| Compound | Case | Functional | Remark | FS energy vs. bare neutral DB, H2(g) and a hole at the In0.5Ga0.5As VB edge [eV] |
|---|---|---|---|---|
| threefold-coordinated As with a dangling bond, bonded to one As, one Ga and one In, near the interface of Al2O3 on the As-terminated In0.5Ga0.5As(001) surface | 1.4 Å into the In0.5Ga0.5As from interface 2, the lower As-terminated (001) face of In0.5Ga0.5As against Al2O3, total charge +1, reaction: As-H + H in a bond of the channel → bare As + H2 | HSE06 | one path at one site in one model; the bonds that change differ from those named; an end point may not be fully relaxed; the path dips below its end; the products have a lower arrangement; not checked against measurements | 0.17 |